compound; space group; case; functional; result
monoclinic ZrHfO4; No. 7; neutral V_O (site 1 of 4), 24-atom cell, from the pure elements; PBE; formation energy E_f 6.14 eV
delta-WN; No. 187; -; PBE; electronic DOS in a window of about ±0.4 eV centered on the Fermi energy 0.521 states/eV per atom
zinc-blende GaN; -; (110) facet, 9.5 Å film; PBEsol; specific surface energy 1.95 J/m2
rhombohedral GeSb2S2Te2; No. 160; -; rVV10; effective mass of electrons 0.18 m0
orthorhombic NbTaSc2N4O2; No. 38; -; r2SCAN; mixing energy relative to ScNbN2O and ScTaN2O in the Cmmm structure 0.222 meV per atom
tetragonal NbHfO4; No. 123; -; PBE; electronic DOS in a window of about ±0.2 eV centered on the Fermi energy 0.781 states/eV per atom
Janus SnSSe; No. 156; ultrathin sheet, 2 layers; PET-MAD-S 1.6+D3(BJ) (machine-learned potential); energy of cleavage 0.31 J/m2
rhombohedral ScSbSe2Te; No. 160; ultrathin sheet, 1 layer; HSE06; calculated bandgap energy 1.02 eV